DFT results

ZnSnP2 (I-42d), on the lattice of ZnSnAs2
functional: PET-OMAD-S (machine-learned potential)
shear modulus (Hill average): 33.12 GPa
Young's modulus (Hill average): 77.79 GPa
elastic constant C11: 70.68 GPa
elastic constant C12: 23.65 GPa
elastic constant C13: 24.10 GPa
elastic constant C33: 73.44 GPa

MgGeN2 (No. 156), (0001) plane strained biaxially by +0.75%
functional: PBEsol on HSE06 bands+SOC
electron mobility at 300 K (mean over directions): 573.4 cm²/(V s)
electron mobility at 300 K (in the strained plane, on average): 621.8 cm²/(V s)
electron mobility at 300 K (normal to the strained plane): 476.8 cm²/(V s)

B2 MgLu
functional: PBE
formation energy: -0.04 eV/atom

full-Heusler GaFe2V
functional: LDA
formation energy: -0.41 eV/atom

NaCl-type NaI
functional: PBEsol
bulk modulus: 17 GPa
experiment: bulk modulus 14.7 GPa (powder, isothermal, static compression)

HfTiCN (No. 123)
functional: PBEsol
lattice constant a: 3.111 Å
lattice constant c: 4.453 Å
density: 9.727 g/cm³
mean distance to the nearest neighbour: 2.200 Å

LuY2Na3S6 (No. 12)
functional: PET-OMAD-S (machine-learned potential)
bulk modulus: 45 GPa

LiAsH6 (No. 148)
functional: PET-MAD-S 1.6+D3(BJ) (machine-learned potential)
volume: 8.8 Å³/atom